{"compound": "reaction Rh(EtCp)(chd)* + O* → Rh(cyclo[C(CHCH3)CHCHCHCH])(chd)* + OH* on Rh(211) precovered with 7.9 O per nm²", "system": "1.78 nm² cell, chd: 1,3-cyclohexadiene", "method": "r²SCAN+rVV10//rev-vdW-DF2", "remark": "the same calculation in rev-vdW-DF2 missed its lab check on clean surfaces' barriers; the layer rearranges into a higher form than its reference, and a lower one may exist; an adsorbate's ring lies on the surface, and has nearly left its metal; the slab's lower magnetic state isn't used", "transition-state energy relative to the separately adsorbed reactants [eV]": 1.41}
{"compound": "(10-10) slab in vacuum with 6 cation layers cleaved from bulk wurtzite ZnO (space group P6_3mc)", "system": "2×1 cell, bare, doped with 2 N for O and 1 O vacancy per 34 Å² cell, dopants in the outermost cation layer", "method": "one-shot HSE06 on r²SCAN+rVV10 orbitals and geometries", "remark": "the same calculation in r2SCAN+rVV10 missed its lab check; unsure, as the film's gap is nearly or fully closed in r2SCAN+rVV10 with the dopants in the middle", "seg. energy w.r.t. film centre (negative = favourable) [eV per N]": -0.789}
{"compound": "reaction HfF4(g) + 1/2 Si2Cl6(g) + 7/2 H2(g) → HfSi(s) + 3 HCl(g) + 4 HF(g)", "method": "optB88-vdW//rev-vdW-DF2", "remark": "this method missed its lab check, putting depositions too far uphill", "reaction energy without zero-point or thermal corrections [eV]": 7.52, "Gibbs reaction energy at 200 °C, all gases at 1 bar each [eV]": 6.41, "Gibbs reaction energy at 300 °C, all gases at 1 bar each [eV]": 6.12, "Gibbs reaction energy at 400 °C, all gases at 1 bar each [eV]": 5.84}
{"compound": "wurtzite aluminum nitride", "system": "nitrogen self-interstitial paired with a zirconium-for-aluminum substitution (N(i)–Zr(Al)), charge +1, spin 1/2, about C1 symmetry, nucleus: N with 1 N at 1.34 Å, 2 Al at 1.87 to 1.91 Å and 1 Zr at 2.16 Å, part of the defect, 1.34 Å from the atom with the most spin", "method": "PBEsol on HSE06 geometries", "a_iso(¹⁴N) [MHz]": 3.19, "¹⁴N anisotropic hyperfine constant b (A∥ = a + 2b) [MHz]": 14.5, "N↑ − N↓ in the atom's Voronoi cell [electrons]": 0.255}
{"compound": "lone Al adatom at a square-microfaceted A step on Ag(111)", "method": "r²SCAN+rVV10", "remark": "this method missed its lab check on barriers; the adatom is metastable, as it's lower once it enters or rearranges the surface", "upper-terrace diffusion barrier (hopping) [eV]": 0.059, "E_d for hopping along the lower side of the step edge [eV]": 0.410, "E_a for step descent by hopping (initial state at the upper step edge) [eV]": 0.386, "saddle-point energy for hopping down the step relative to the terrace-diffusion saddle point [eV]": 0.334, "push-out barrier for step descent, from the upper edge [eV]": 0.012, "saddle-point energy for step descent by exchange relative to the terrace-diffusion saddle point [eV]": -0.041}
{"compound": "luzonite-type Ga3AlAs4", "system": "Bi on Al's site, an ordered alloy", "method": "DFT (r2SCAN)", "unpaired-spin count for q = +2": 0.0, "unpaired-spin count for q = +1": 1, "unpaired-spin count for q = 0": 0.0, "local magnetic moment on the Bi atom in charge state +1, within its PAW sphere [μ_B]": -0.01}
{"compound": "germanium adatom on a free-standing trigonal-prismatic (2H) MoTe2 monolayer", "method": "hybrid DFT (HSE06)", "remark": "such sites, shapes and spins missed their lab check", "nearest-neighbor Ge–Te distance in charge state -1 [Å]": 2.64, "z(Ge) − z(outer atomic plane), charge state q = -1 [Å]": 2.48, "Q_B(Ge) at q = -1 [e]": -0.01}
{"compound": "pristine TiN(100)", "system": "Cl atom (bonded to Hf, and to Ti of the surface; one of 2 alike) of intact adsorbed HfCp2Cl2, coverage 0.86 × 10¹⁴ cm⁻²", "method": "r²SCAN ΔSCF on r²SCAN+rVV10 geometries", "remark": "not checked against measurements", "core-level Cl 2p3/2 binding-energy shift (relative to Cl bonded to Hf in gaseous HfCp2Cl2, after adding the adsorbate-free surface's work function) [eV]": -1.98, "initial-state part of the Cl 2p3/2 shift (relative to Cl bonded to Hf in gaseous HfCp2Cl2, after adding the adsorbate-free surface's work function) [eV]": 0.22, "final-state (screening) part of the Cl 2p3/2 shift (relative to Cl bonded to Hf in gaseous HfCp2Cl2, after adding the adsorbate-free surface's work function) [eV]": -2.20}
{"compound": "6-layer stack of BN in Ab Bc Ab Bc Ca Ab stacking", "system": "stacking listed bottom to top, anions in uppercase", "method": "r²SCAN+rVV10", "remark": "not checked against measurements", "CBM weight on layer 5 from the bottom [%]": 40, "CBM weight on layer 6 from the bottom [%]": 29}
{"compound": "Al vacancy near the SiO2/polar-Al0.25Ga0.75N interfaces", "system": "interface 1 (SiO2 against metal-polar (0001) Al0.25Ga0.75N), 5.8 Å into Al0.25Ga0.75N, bonded to 4 N", "method": "hybrid DFT (HSE06)", "remark": "one site in one model; the defect moves or rebonds away from this site; this method missed its lab check", "isotropic N-14 hyperfine coupling constant of the atom with the largest spin density, charge state +4 [MHz]": 30.9}
{"compound": "second transition state in the aqueous cleavage of the Si-O bond of Si(CH2OH)(OH)2-OSiH3 (a cluster model of a low-k film or a silane's monolayer) by F⁻", "system": "3 further explicit waters, etchant at 1 mol/L, associative path; at this point: Si-O breaks", "method": "ωB97M-V/SMD//B3LYP-D4", "Si-O WBO (bond to leaving group)": 0.19, "IAO partial charge of the central Si [e]": 1.83, "leaving O atom charge (IAO) [e]": -1.04}
{"compound": "product complex of the gas-phase ligand exchange YCp3 + AlCl3 → YCp2Cl + AlCpCl2", "system": "spin singlet", "method": "ωB97X-D3(BJ)", "Y–C distance (bond broken in the reaction) [Å]": 4.95, "bond order (Mayer) of the Y–C bond broken on going from reactants to products": 0.00, "Al–Cl distance (bond broken in the reaction) [Å]": 2.30, "bond order (Mayer) of the Al–Cl bond broken on going from reactants to products": 0.64, "distance between the Y and Cl atoms that become bonded in the reaction [Å]": 2.67, "Mayer bond index of the Y-Cl bond that the reaction creates": 0.50}
{"compound": "a shorted capacitor of polar (Pca21) Hf0.5Zr0.5O2 (001) between O-ended RuO2(100) electrodes", "system": "8 cation planes thick, ordered alloy, rutile RuO2 strained to fit the film, abrupt single-domain model, polarization counted from cubic fluorite, with 1 O added for each outermost cation at its top interface, polarized away from the top interface", "method": "LDA on r²SCAN+rVV10 geometries", "remark": "not checked against measurements; sensitive to spin", "E_z in the film (+z along the out-of-plane polarization) [MV/cm]": -9.4}
{"compound": "system of one He atom and an unsupported 1H-WSe2 monolayer with one vacant Se site in its upper face", "system": "at the penetration transition state", "method": "r²SCAN+rVV10", "guest height above the sheet's central plane [Å]": -0.82, "lateral distance from the defect center [Å]": 1.78, "partial charge on He (Bader) [e]": -0.12, "shortest distance between the guest He and the W atoms of the sheet [Å]": 1.77, "mean outward in-plane relaxation of the nearest atoms around the opening, away from the guest [Å]": 0.14, "largest sheet-atom displacement [Å]": 0.32}
{"compound": "amorphous oxide of In and Zn in the atomic ratio 1:2", "system": "O atom (bonded to 2 In and 2 Zn; 3.78 Å from the defect) at interstitial H (charge -1; as a hydroxyl; nearest metals Zn at 2.2 Å, In at 2.5 Å, Zn at 2.5 Å, Zn at 2.6 Å and Zn at 2.7 Å)", "method": "DFT (r2SCAN)", "remark": "not checked against measurements; a learned potential made the glass; it may ionize in a larger cell; metals trap two of the electrons, and in HSE06 such forms are almost never as stable as charge +1; includes a lasting rearrangement of the glass; without the cell's charged background, about 0.2 eV higher per unit of positive charge; with the core hole its sign may differ", "O 1s XPS binding energy shift (initial-state approximation) referenced to the mean of all O sites in the defect-free film [eV]": -0.34, "O 1s BE shift (initial state only, same atom, defective minus pristine) [eV]": -0.32}
{"compound": "one Si atom on free-standing monolayer 1H-WS2 with two S vacancies, one in each face and as close as they can be", "method": "transition-state theory on rev-vdW-DF2 on r²SCAN+rVV10 geometries", "remark": "not checked against measurements; bonds of the sheet break open; rough, by a factor of ten or more; no tunnelling", "log₁₀(k/s⁻¹) for through-sheet barrier crossing from the landing site at 25 °C": -36.5, "log₁₀(k/s⁻¹) for through-sheet barrier crossing from the landing site at 400 °C": -9.0}
{"compound": "Cl-passivated 2×1 Si(100) surface with each dimer atom capped by a single Cl", "system": "one impact of a neutral 25 eV Ne atom, normal incidence, aimed 0.1 Å from the highest Si atom, on a line passing 0.75 Å from an Cl 1.9 Å above the top and 0.10 Å from an Si at the top, slab at 0 K, depths below the host's highest atom, negative above it", "method": "r²SCAN molecular dynamics", "remark": "one trajectory, not a mean", "kinetic energy (KE) of the substrate atoms at a simulation time of 27.2 fs [eV]": 12.59, "kinetic energy (KE) of the substrate atoms at a simulation time of 36.2 fs [eV]": 14.54, "kinetic energy (KE) of the substrate atoms at a simulation time of 65 fs [eV]": 13.27, "kinetic energy (KE) of the substrate atoms at a simulation time of 94.9 fs [eV]": 11.04, "kinetic energy (KE) of the substrate atoms at a simulation time of 118.9 fs [eV]": 7.93, "kinetic energy (KE) of the substrate atoms at a simulation time of 160.9 fs [eV]": 7.60}
{"compound": "near-interface N_O in an a-Al2O3/a-InGa3Zn2O8 stack", "system": "a-Al2O3 side, 1.2 Å from interface 1, local coordination 2 Al + 1 Ga", "method": "hybrid DFT (HSE06)", "remark": "one site in one model; includes a wider rearrangement of the stack; not converged with the cell's size; an unsure charge correction; this method missed its lab check", "ε(+5/+4) − E_VBM, a-InGa3Zn2O8 [eV]": 1.15, "(+5/+4) charge transition level below the CBM of amorphous InGa3Zn2O8 [eV]": 1.72, "ε(+5/+4) − E_VBM, a-Al2O3 [eV]": 0.86, "(+5/+4) charge transition level below the CBM of amorphous Al2O3 [eV]": 4.57, "ε(+4/+1) − E_VBM, a-InGa3Zn2O8 [eV]": 1.50, "(+4/+1) charge transition level below the CBM of amorphous InGa3Zn2O8 [eV]": 1.36}
{"compound": "amorphous In-Ga-Zn oxide (In:Ga:Zn = 3:1:2)", "system": "Ga atom (neighbours O at 1.82, 1.89, 2.00 and 2.20 Å; H at 1.64 Å; nearest metal In at 3.00 Å; 1.64 Å from the defect) at an O vacancy with one H 2.0 Å away (charge -1; as H on metal; the missing O was bonded to 3 In; the metals nearest to the vacant site are In at 1.7 Å, In at 1.7 Å, In at 2.2 Å, Ga at 3.6 Å and Ga at 3.6 Å)", "method": "DFT (r2SCAN)", "remark": "not checked against measurements; a learned potential made the glass; metals trap two of the electrons, and in HSE06 such forms are almost never as stable as charge +1; without the cell's charged background, about 0.2 eV higher per unit of positive charge; with the core hole its sign may differ", "Ga 1s XPS binding energy shift (initial-state approximation) referenced to the mean of all Ga sites in the defect-free film [eV]": -0.04, "Ga 1s BE shift (initial state only, same atom, defective minus pristine) [eV]": 0.02}
{"compound": "4H-silicon carbide", "system": "missing silicon atom paired with a chlorine-for-carbon substitution (v(Si)–Cl(C)), hk configuration, C(h) and Si(k) sites, total magnetic moment 2 μ_B for q = +1 and 1 μ_B for q = 0", "method": "DD-r²SCAN", "remark": "the spin is unsure; such values missed their lab check", "vertical emission energy for radiative electron capture at charge state +1 [eV]": 1.49, "vertical electron photoionization energy of the defect in charge state 0 [eV]": 2.19, "vertical luminescence energy for valence-band hole capture, initial defect charge 0 [eV]": 1.31, "vertical photoionization energy for hole emission from charge state +1 [eV]": 2.01}
{"compound": "(101)-oriented alpha-cristobalite SiO2 with a silanol number of 4.9 OH/nm2 (all single silanols)", "system": "reaction O-H* + Ti(NEtMe)4 → O-Ti(NEtMe)3* + HNEtMe (first ligand exchange), in-plane supercell area of 1.63 nm²", "method": "r²SCAN+rVV10", "ΔE_ZPE for reactant adsorption before reaction [eV]": -0.01, "ZPE(separated products) − ZPE(separated reactants) [eV]": 0.03}
{"compound": "RuCl2(CO)3* → RuCl2(CO)2* + CO* on Si-precovered (14.4 nm⁻²) Ru/Si-terminated CsCl-type RuSi(110)", "system": "in-plane cell area 0.97 nm²", "method": "harmonic transition-state theory on rev-vdW-DF2", "remark": "this method missed its lab check on clean surfaces' barriers; the surface itself rearranges; the barrier may be too high, as the path starts above the reactants' lowest state; only an estimate, as no saddle converged; may be too fast, as any rise to the separated fragments isn't counted", "log10 of the forward rate constant in s⁻¹ at 200 °C": 2.6, "log10 of the forward rate constant in s⁻¹ at 300 °C": 4.2, "log10 of the forward rate constant in s⁻¹ at 400 °C": 5.4}
{"compound": "amorphous In-Ga-Zn-O (In:Ga:Zn = 1:1:2)", "system": "In atom (with a share of the trapped electrons; neighbours O at 2.15, 2.24, 2.32 and 2.33 Å; nearest metal Zn at 2.67 Å; 1.89 Å from the defect) at an O vacancy with one H 3.7 Å away (charge -1; as H on metal; the missing O was bonded to 2 Ga and 1 Zn; the metals nearest to the vacant site are Zn at 1.4 Å, In at 1.9 Å, Zn at 2.3 Å, Ga at 3.0 Å and Zn at 3.3 Å)", "method": "DFT (r2SCAN)", "remark": "a learned potential made the glass; metals trap two of the electrons, and in HSE06 such forms are almost never as stable as charge +1", "defect-induced increase in the s-electron population of the atom's sphere": 0.12}
{"compound": "zinc-blende indium(III) phosphide", "system": "oxygen-for-phosphorus substitution paired with a beryllium-for-indium substitution (O(P)–Be(In)), charge +2, Cs symmetry, atom: the defect's Be, with 1 O and 2 P as neighbours", "method": "DFT (r2SCAN)", "on-site IFC along the stiffest principal axis (rest of the lattice fixed) [eV/Å²]": 22.6, "on-site IFC (intermediate axis, other atoms fixed) [eV/Å²]": 9.09, "smallest eigenvalue of the on-site force-constant matrix with all other atoms held fixed [eV/Å²]": 4.19}